DFT results

We ran DFT (r2SCAN) on an In atom (with a share of the trapped electrons; neighbours O at 2.06, 2.17, 2.30 and 2.39 Å; nearest metal In at 2.92 Å; 1.68 Å from the defect) at an O vacancy (charge 0; the missing O was bonded to 3 In and 1 Zn; nearest metals In at 1.7 Å, In at 1.8 Å, In at 2.7 Å, Zn at 2.7 Å and In at 3.6 Å) in amorphous In-Ga-Zn oxide (In:Ga:Zn = 5:1:3) (remark: a learned potential made the glass) and found that its s-electron gain inside the atomic sphere vs. the same atom with no defect is 0.09. We ran DFT (r2SCAN) on a Ga atom (with a share of the trapped electrons; neighbours O at 1.83, 1.90 and 1.91 Å; nearest metal In at 2.64 Å; 2.0 Å from the defect) at an O vacancy (charge 0; the missing O was bonded to 3 In and 1 Ga; nearest metals In at 1.3 Å, Ga at 2.0 Å, In at 2.4 Å, In at 2.5 Å and Zn at 3.1 Å) in amorphous indium gallium zinc oxide with an atomic ratio of In:Ga:Zn = 1:2:1 (remark: a learned potential made the glass) and found that its s-electron gain inside the atomic sphere vs. the same atom with no defect is 0.07. When a Ga atom (with a share of the trapped electrons; neighbours O at 1.89, 1.94 and 1.95 Å; nearest metal Ga at 2.49 Å; 1.63 Å from the defect) at an O vacancy holding one H (charge -1; as H on metal; the missing O was bonded to 3 Ga; nearest metals Ga at 1.6 Å, Ga at 1.6 Å, Ga at 2.1 Å, Ga at 3.3 Å and Ga at 3.4 Å) in Ga2O3 in the amorphous state is calculated with DFT (r2SCAN) (remark: a learned potential made the glass; metals trap two of the electrons, and in HSE06 such forms are almost never as stable as charge +1), the s-electron gain inside the atomic sphere vs. the same atom with no defect is 0.11. When a Ga atom (with a share of the trapped electrons; neighbours O at 1.84, 1.89 and 1.99 Å; nearest metal In at 2.81 Å; 1.64 Å from the defect) at an O vacancy (charge 0; the missing O was bonded to 2 In and 1 Ga; nearest metals Ga at 1.6 Å, In at 1.8 Å, In at 2.4 Å, Ga at 3.3 Å and Zn at 3.4 Å) in a-InGaZnO4 (cooling rate 3 K/ps) is calculated with DFT (r2SCAN) (remark: a learned potential made the glass), the s-electron gain inside the atomic sphere vs. the same atom with no defect is 0.09. We ran DFT (r2SCAN) on a Ga atom (with a share of the trapped electrons; neighbours O at 1.88, 1.90 and 1.95 Å; nearest metal Ga at 2.40 Å; 2.98 Å from the defect) at an O vacancy holding one H (charge -1; as H on metal; the missing O was bonded to 3 Ga; nearest metals Ga at 1.9 Å, Ga at 1.9 Å, Ga at 2.3 Å, Zn at 3.2 Å and Ga at 3.3 Å) in amorphous GaZnO_x (Ga/Zn = 2/1) (remark: a learned potential made the glass; metals trap two of the electrons, and in HSE06 such forms are almost never as stable as charge +1) and found that its s-electron gain inside the atomic sphere vs. the same atom with no defect is 0.08. When an In atom (with a share of the trapped electrons; neighbours O at 2.11, 2.18, 2.18 and 2.30 Å; nearest metal In at 2.89 Å; 2.71 Å from the defect) at interstitial H (charge -1; as a hydroxyl; nearest metals Ga at 2.4 Å, Ga at 2.7 Å, In at 2.7 Å, Ga at 2.8 Å and Ga at 3.1 Å) in amorphous indium gallium zinc oxide with an atomic ratio of In:Ga:Zn = 2:1:1 is calculated with DFT (r2SCAN) (remark: a learned potential made the glass; the structure isn't a minimum in HSE06; it may ionize in a larger cell; metals trap two of the electrons, and in HSE06 such forms are almost never as stable as charge +1), the s-electron gain inside the atomic sphere vs. the same atom with no defect is 0.14. When a Zn atom (with a share of the trapped electrons; neighbours O at 1.97, 2.04 and 2.07 Å; nearest metal Zn at 2.50 Å; 3.55 Å from the defect) at interstitial H (charge -1; as a hydroxyl; nearest metals Ga at 2.3 Å, Zn at 2.4 Å, Zn at 2.5 Å, Zn at 2.6 Å and Zn at 2.6 Å) in amorphous indium gallium zinc oxide with an atomic ratio of In:Ga:Zn = 1:3:6 is calculated with DFT (r2SCAN) (remark: a learned potential made the glass; metals trap two of the electrons, and in HSE06 such forms are almost never as stable as charge +1; includes a lasting rearrangement of the glass), the s-electron gain inside the atomic sphere vs. the same atom with no defect is 0.06. When an In atom (with a share of the trapped electrons; neighbours O at 2.14, 2.17, 2.22 and 2.24 Å; nearest metal In at 2.90 Å; 4.18 Å from the defect) at interstitial H (charge -1; as a hydroxyl; nearest metals Zn at 2.2 Å, Zn at 2.7 Å, In at 2.7 Å, Zn at 2.7 Å and Zn at 2.8 Å) in amorphous In-Ga-Zn oxide (In:Ga:Zn = 1:1:4) is calculated with DFT (r2SCAN) (remark: a learned potential made the glass; it may ionize in a larger cell; metals trap two of the electrons, and in HSE06 such forms are almost never as stable as charge +1), the s-electron gain inside the atomic sphere vs. the same atom with no defect is 0.11.